Computed values

O_i defect in amorphous In-Zn oxide, cation ratio In:Zn = 1:5, at a site where it rests at charge 0 as a peroxide ion, with O bonded to Zn at 2.05 Å, In at 2.39 Å, and O bonded to Zn at 2.03 Å, Zn at 2.22 Å | DD-PBE0 (remark: a learned potential made the glass; not checked against measurements, and a related check on crystals missed; one site in one model) | trap depth Ec − Et (0/2−) 0.72 eV | trap level Et − Ev (0/2−) 1.91 eV
neutral As atom interacting with a neutral Bi atom in vacuum, lowest electronic state found, relative to the separate atoms | scalar-relativistic LDA (remark: not checked against measurements) | interaction potential at an internuclear distance of 0.8 Å 613.4 eV | interaction potential at an internuclear distance of 0.9 Å 375.6 eV | interaction potential at an internuclear distance of 1 Å 232.7 eV
ZnCl adsorbed on Zn-precovered Rh(111) with 11.9 Zn atoms per nm², 1.01 nm² cell | RPBE//rev-vdW-DF2 (remark: the same calculation in rev-vdW-DF2 missed its lab check on clean surfaces; the surface itself rearranges) | reaction energy of formation from solid zinc, gaseous HCl and gaseous H₂ -1.95 eV | E_ads − E_ads(clean surface), positive if weaker -0.42 eV
cubic Al₂La in Fd3̄m, La on Al's site paired with interstitial Al, lowest such form found | r²SCAN | ΔV_rel, 96-site supercell 59.6 Å³
amorphous Al2O3 with 7.2 OH per nm², reaction C4H12NOSi* + H2O → C4H13NOSi + OH* at a full inhibitor layer of bis(dimethylamino)dimethylsilane (bound by SiMe2(NMe2)2 + H* → SiC4H12N* + C2H7N; 1.8 per nm²), 1.11 nm² cell | r2SCAN+rVV10 (remark: one patch of a glass that a learned potential made; the slab has a lower form) | dTS(H–O) of the bond formed in the reaction 1.11 Å | dTS(O–Al) of the bond formed in the reaction 1.94 Å | O–H separation at the saddle point for the bond that breaks 1.35 Å | O–Al separation at the saddle point for the bond that breaks 2.03 Å | lower limit of the transition-state imaginary frequency 340 1/cm | zero-point correction to the activation energy measured from the separated reactants 0.04 eV
gas-phase reaction TeEt2 + HF → TeEtF + C2H6 | PBE0-D3(BJ) (remark: not checked against measurements; the barrier from the reactants' complex may be much higher) | ΔH‡ (298 K), one step, relative to separated reactants 201.4 kJ mol⁻¹ | activation entropy at 298 K and 1 bar for a single step, relative to separated reactants -136 J/(mol K)
2×1-reconstructed Si(100) with both atoms of each dimer terminated by one Cl apiece, reaction aniline → NHPh* + H* (by N-H scission, opening one of the surface's Si-Si bonds), 1.18 nm² cell | optB88-vdW//r2SCAN+rVV10 (remark: not checked against measurements) | reaction energy with the products still adsorbed and the surface annealed, referenced to the separated reactants 0.02 eV
non-crystalline In–Ga–Zn oxide with [In]:[Ga]:[Zn] = 10:1:1, Ga atom (bonded to 5 O; 3.07 Å from the defect) at interstitial H (charge -1; as H on metal; nearest metals In at 1.8 Å, In at 1.9 Å, Ga at 3.1 Å, Ga at 3.3 Å and In at 3.3 Å) | r²SCAN (remark: such values missed their lab check; a learned potential made the glass; usually not the lowest form at this charge; includes a lasting rearrangement of the glass) | gallium-71 quadrupolar coupling C_Q -9.1 MHz | electric field gradient asymmetry parameter 0.51
cyclo[CH2CH2CH2CHCH] adsorbed on Al-terminated RuAl(100) | rev-vdW-DF2 | minimum adsorbate–surface C–Al distance 2.03 Å | largest C-C bond length inside the adsorbate 1.58 Å
cubic CoSi₂ (cobalt disilicide) in Fm3̄m, fluorite-type structure, under a constant hydrostatic pressure of 8 GPa, in tension along [100], other stresses relaxed, stress and strain counted from the hydrostatic state | r²SCAN (remark: run without spin, though a magnetic state lies lower at the highest stress; past the first instability in r2SCAN) | ΔV/V0 at 45% tensile strain 18.0 % | ΔV/V0 at 47.5% tensile strain 19.4 % | ΔV/V0 at 50% tensile strain 20.9 % | ΔV/V0 at 52.5% tensile strain 22.4 % | ΔV/V0 at 55% tensile strain 23.9 % | ΔV/V0 at 57.5% tensile strain 25.4 %
monoclinic ordered Sc₀.₁₂₅Al₀.₈₇₅N in Cm, Zr_{Sc}, an ordered alloy | DD-RSH-CAM (remark: less sure for a partly filled d or f shell; a lower state may be missing; this method missed its lab check) | trap level Et − Ev (1+/0) 5.36 eV | trap depth Ec − Et (1+/0) 0.65 eV
α-Si3N4 in P31c, Hf on Si's site, on the 6c site with 4 N neighbours at a mean 1.74 Å | r²SCAN (remark: this charge state isn't settled) | d_min(Hf–N), q = +1 1.97 Å | magnitude of the Hf displacement from its lattice site for defect charge +1 0.14 Å
gas-phase dissociative ionization e⁻ + ZrCp(NMe2) → Zr(NMe2) + Cp⁺ + 2 e⁻ | PBE0-D3(BJ)//ωB97X-D3(BJ) (remark: not checked against measurements; a ground state's spin is unsure) | 0 K thermochemical threshold energy 12.82 eV
loss of one H atom from adsorbed SiH₂F to the Mo(111) surface, leaving SiHF* and H* | optB88-vdW//rev-vdW-DF2 (remark: not checked against measurements) | ΔE_rxn (species adsorbed separately) -0.14 eV
gas-phase dissociation B(allyl)Me2 → B(allyl)Me + CH3 | B2GP-PLYP-D3(BJ)//ωB97X-D3(BJ) (remark: not checked against measurements) | bond strength (BDE, 0 K) 3.67 eV
formation of [RhH(CH₃O)(acac)(CO)] by gas-phase oxidative addition of CH₃OH to [Rh(acac)(CO)], acac: acetylacetonate | ωB97M-V//ωB97X-D3(BJ) | quantum tunnelling correction factor at 100 °C from the Eckart model for the highest transition state 2 | quantum tunnelling correction factor at 200 °C from the Eckart model for the highest transition state 1.5 | quantum tunnelling correction factor at 300 °C from the Eckart model for the highest transition state 1.4 | quantum tunnelling correction factor at 400 °C from the Eckart model for the highest transition state 1.3
bare Ru(0001), reaction Ru(dmbd)(CO)3 → C9H9O3Ru* + H* (by C-H scission; Ru(dmbd)(CO)3 = tricarbonyl(2,3-dimethylbutadiene)ruthenium) at a full inhibitor layer of aniline (bound by aniline → C6H6N* + ½ H2; 1.9 per nm²), 1.57 nm² cell | optB88-vdW//r2SCAN+rVV10 (remark: not checked against measurements; an unconfirmed saddle; other bonds change too) | transition-state level, with the zero of energy at the separated reactants -1.66 eV | change in transition-state energy due to the inhibitor (inhibited − uninhibited, most favorable site on each) 1.21 eV
c-boron monoarsenide, (Hᵢ + Hᵢ) complex, charge 0, C3v symmetry | r²SCAN (remark: the cell may be too small) | bond length r(H–As) at the defect centre (64-site cell, one-point Brillouin-zone sampling) 1.503 Å | d_min(H–B) at the defect (64-atom host supercell, 1 k-point) 1.179 Å | total spin moment m_spin 0 μ_B
tetragonal ZrO₂:Sc,V (P42/nmc, 3.12% Sc and 3.12% V relative to all cations), stress-free, one quasi-random Zr30ScVO64 cell | r2SCAN+rVV10 | mean BEC of Sc 4.11 e | mean BEC of Zr 5.47 e | mean BEC of V 4.85 e | mean BEC of O -2.70 e
hexagonal Ti₂AlC in P6₃/mmc, molybdenum diffusing by the vacancy mechanism, on Al's site, paired with a vacancy of Al | optB86b-vdW on r2SCAN geometries (remark: not checked against measurements) | solute–vacancy binding enthalpy at 0 K (positive when the pair is bound) 0.11 eV
a-Al₂O₃/a-InGaZn₄O₇ interface with a nearby oxygen vacancy, 0.2 Å into the amorphous InGaZn4O7 from interface 2, total charge +1, reaction: H in the O vacancy → the vacancy + H on a nearby anion | HISS (remark: one path at one site in one model; may include a change elsewhere in the stack; the end differs between HSE06 and r2SCAN; not checked against measurements) | Ea,rev 2.20 eV | energy of the final state relative to the initial state -0.39 eV
monoclinic La:ZrO₂ (space group P21/c) with 6.25% La on the cation sublattice, 1.56% compensating vacancies on the O sublattice and sequential dopant filling of adjacent cation layers perpendicular to the polar phase's c axis, stress-free, Zr30La2O63 cell | r²SCAN (remark: not checked against measurements) | smallest pseudocubic lattice constant 5.198 Å | bpc (apc ≤ bpc ≤ cpc) 5.255 Å | max(apc, bpc, cpc) 5.359 Å
3rd TS for Ge-O cleavage with H₂PO₄⁻(aq) as the etching species and the Ge(OH)₃-OGe(OH)₃ cluster standing in for GeO₂, 3 further explicit waters, etchant at 1 mol/L, associative path; at this point: Ge-O breaks | B3LYP-D4/C-PCM | Ge–O distance to the leaving group 2.450 Å | unsigned wavenumber of the imaginary mode 70 1/cm
Si DB backed by three Si atoms near the Si(001)/Al₂O₃ interface, 0.5 Å into the Si from interface 2, the lower (001) face of Si against Al2O3, total charge 0, reaction: Si• + HF → Si-F + H | r2SCAN+rVV10 (remark: one path at one site in one model; the released atom ends up bonded, not free; an end point may not be fully relaxed; more than one step, with one saddle converged; not checked against measurements) | forward activation energy 0.27 eV
I adatom on Al-terminated Al₃Ti(110) | r2SCAN+rVV10//rev-vdW-DF2 (remark: the same calculation in rev-vdW-DF2 missed its lab check on binding energies) | harmonic free energy of adsorption at 10 Pa and 200 °C -1.77 eV | harmonic free energy of adsorption at 10 Pa and 300 °C -1.56 eV | harmonic free energy of adsorption at 10 Pa and 400 °C -1.36 eV
monoclinic (P21/c) ZrO2 with La on 3.12% of the cation sites, Al on 3.12% of the cation sites and compensating vacancies on 1.56% of the O sites, stress-free, one quasi-random Zr30LaAlO63 cell | r2SCAN+rVV10 (remark: not checked against measurements) | ε∞ (mean) 4.82
the gas-phase dissociative electron attachment e⁻ + GeH2(CO) → GeH2⁻ + CO | r2SCAN-D4//ωB97X-D3(BJ) (remark: not checked against measurements) | 0 K thermochemical threshold energy -0.24 eV
MoSi2 in I4/mmm, Au migration by the vacancy mechanism, on Mo's site, paired with a vacancy of Mo | PBEsol on r2SCAN geometries (remark: not checked against measurements; an upper bound; activation energies built on it missed their lab check) | activation energy for migration within the (001) plane 6.18 eV | upper bound on the barrier to 3D long-range migration, Em 7.27 eV | highest transition-state energy among the impurity hops, referenced to the ground-state impurity–vacancy complex 2.41 eV
neutral Pt atom interacting with a neutral Au atom in vacuum, lowest electronic state found | scalar-relativistic r2SCAN | energy of the next electron configuration found above the lowest at 2.2 Å separation 0.01 eV | energy of the next electron configuration found above the lowest at 2.4 Å separation 0.03 eV
In-Zn-O in the amorphous phase (In:Zn at. ratio 1:1), O atom (bonded to 4 In at 2.16 to 2.35 Å), defect-free, quenched sample 4 | r2SCAN with semicore states (remark: such values missed their lab check; a learned potential made the glass) | C_Q(¹⁷O) 1.81 MHz
GaAs in F-43m, Cr on Ga's site at the Ga core of the 90° Shockley partial, Burgers vector 1/6⟨112⟩, line along ⟨110⟩, glide plane (111), core structure: glide set, with the double-period reconstruction, one defect per 16.0 Å of line | dielectric-dependent r2SCAN hybrid on r2SCAN geometries (remark: the same calculation in r2SCAN missed its lab check in Si; includes the potential of a charged line, which depends on the cell) | segregation energy from the bulk (charge state -1) to the dislocation core (charge state +1), Fermi level at mid-gap, sign chosen so that positive means attraction 0.66 eV
reaction SiCH3* → CH3* + Si* on Ru/Si-terminated CsCl-type RuSi(110) | harmonic transition-state theory on rev-vdW-DF2 (remark: this method missed its lab check on barriers) | log10 of the rate constant of the forward reaction in s⁻¹ at 200 °C -3.1 | log10 of the rate constant of the forward reaction in s⁻¹ at 300 °C -0.5 | log10 of the rate constant of the forward reaction in s⁻¹ at 400 °C 1.4 | log10 of the backward rate constant in site⁻¹ s⁻¹ at 300 °C and unit coverages 8.1